{"compound": "InV9S12", "space_group": "R-3", "method": "DFT-r2SCAN", "energy above the hull (EAH) [meV atom⁻¹]": 36, "E_coh [eV/atom]": 4.85, "mass density [g/cm3]": 4.08}
{"compound": "AgV2Br6", "space_group": "P-31m, no. 162", "method": "r2SCAN+U+rVV10", "CIELAB lightness L*": 45, "a* (CIELAB colour)": -2, "color parameter b*": -4, "chroma (C*_ab)": 4}
{"compound": "Ba3GaSe4Cl", "space_group": "Pnma, no. 62", "method": "DFT-HSE06", "calculated smallest direct gap [eV]": 3.70, "calculated band gap including spin-orbit coupling [eV]": 3.63}
{"compound": "Sr2IrInN", "space_group": "P4/mmm, no. 123", "method": "DFT-r2SCAN", "modulus of elasticity in shear [GPa]": 23.0, "Young's modulus [GPa]": 62.0, "Poisson's ratio": 0.35, "mass density [g/cm3]": 7.02, "modulus of hydrostatic compression [GPa]": 55.1, "A^U": 52}
{"compound": "Hf2Pd2Ag2InAl", "space_group": "P-4m2, no. 115", "method": "DFT-r2SCAN", "number of electrons in occupied 5d states per Hf atom": 3.0, "normalized first moment of the occupied Hf 5d projected density of states about E_F [eV]": -2.64, "number of electrons in occupied 4d states per Pd atom": 9.2, "normalized first moment of the occupied Pd 4d projected density of states about E_F [eV]": -3.63, "number of electrons in occupied 4d states per Ag atom": 9.7, "normalized first moment of the occupied Ag 4d projected density of states about E_F [eV]": -5.84}
{"compound": "NdPt3B", "space_group": "P4mm, no. 99", "method": "DFT-r2SCAN", "N(E_F) including spin-orbit coupling [per eV per atom]": 0.12}
{"compound": "YRhAg", "space_group": "P63/mmc, no. 194", "method": "DFT-r2SCAN", "number of electrons in occupied 4d states per Y atom": 2.0, "normalized first moment of the occupied Y 4d projected density of states about E_F [eV]": -2.52, "number of electrons in occupied 4d states per Rh atom": 8.6, "normalized first moment of the occupied Rh 4d projected density of states about E_F [eV]": -2.00, "number of electrons in occupied 4d states per Ag atom": 9.8, "normalized first moment of the occupied Ag 4d projected density of states about E_F [eV]": -5.05}
{"compound": "Ba2ScSnO6", "space_group": "Fm-3m, no. 225", "method": "DFT-r2SCAN", "V/N [Å^3/atom]": 14}